DFT results

With PBEsol, we obtain for rocksalt calcium selenide (Fm-3m, no. 225) (+2% uniaxial strain along [001]) a mean atomic volume of 25.6 A^3/atom. Calculations on CaLi3 (Pm-3m, no. 221) with PBEsol yield a mean atomic volume of 26.6 A^3/atom. Calculations on CdTe2Zn (P3m1, no. 156) with LDA yield a mean atomic volume of 29.5 A^3/atom. With SevenNet-0 (machine-learned potential), we obtain for CHf2N (R3m, no. 160) a mean atomic volume of 15.4 A^3/atom.